First-principles data

low-k organosilicate glass (SiCOH) with a 1:1 CH3:Si ratio (Si22C22O33H66 supercell), reaction Si-CH3 + H2 → Si-H + CH4 of one molecule with one Si-CH3 bond, one bond selected for low ETS, r = 1.86 Å, θ(Si–C–X) = 110°/111°/112°, nearest neighbors of attacked Si: 2 O and 2 C, of leaving C: 3 H and 1 Si | rev-vdW-DF2 on r²SCAN+rVV10 geometries (remark: not checked against measurements; the glass is a bond-switching model) | energy of the molecule beside the bond before it reacts (relative to the free gas and the empty glass): -0.07 eV